Calculated properties

## beta-MgSO$_4$, nitrogen substitutional on oxygen (NO), site 4c at 0.35 0.25 0.46, in the growth that favours it most
r2SCAN with HSE06 band edges results
defect formation enthalpy with the Fermi energy at midgap: 2.53 eV

## MoFe2B4 (Immm), neutral Fe vacancy, Fe-rich
r2SCAN results
formation enthalpy: 1.59 eV

## CsAgHfTe$_3$ (P2$_1$/m, no. 11), vacant silver site (VAg), in the growth that favours it most
r2SCAN+rVV10 with HSE06 band edges results
defect formation enthalpy with the Fermi energy at midgap: 0.17 eV

## delafossite AgScO$_2$ (R$\bar{3}$m, no. 166), vacant scandium site (VSc), in equilibrium with the phases into which the crystal would decompose
r2SCAN with HSE06 band edges results
remark: further charges may be stable
defect formation enthalpy with the Fermi energy at midgap: 1.95 eV

## AgGaTeS (I2$_1$2$_1$2$_1$, no. 24), vacant tellurium site (VTe)
r2SCAN+rVV10 with HSE06 band edges results
remark: further charges may be stable
ε(2+/0) − E$_v$: 0.31 eV
E$_c$ − ε(2+/0): 1.28 eV
ε(0/2-) − E$_v$: 1.04 eV
E$_c$ − ε(0/2-): 0.55 eV

## TeSeO(10$\bar{1}$) surface (P2$_1$/m, no. 11), top layer Te, then O, from the bulk band edges
HSE06 results
valence band maximum below the vacuum level: 5.71 eV

## MgBeS$_2$ (I$\bar{4}$2d, no. 122), fluorine substitutional on sulfur (FS), in the growth that favours it most
r2SCAN with HSE06 band edges results
E$_{form}$ at the VBM (q = +1): -1.42 eV
E$_{form}$ at the VBM (q = -1): 6.17 eV

## PtSr2SbO6 (20-1) (C2/m, #12), terminated by half a layer of O over half a layer of Sb, half a layer of O and Sr, from the bulk band edges
r2SCAN results
valence band maximum below the vacuum level: 5.30 eV